At the GGA-PBEsol level, L21 MnFe<sub>2</sub>Si (uniaxial strain ε = -0.75% along [001]) (remark: without LO-TO splitting) shows a maximum zone-center phonon frequency (no LO-TO splitting) of 352 1/cm. According to GGA-PBEsol, Ge2STe [Cm] (-0.5% biaxial strain in the (001) plane) (remark: without LO-TO splitting) has a maximum zone-center phonon frequency (no LO-TO splitting) of 206 1/cm.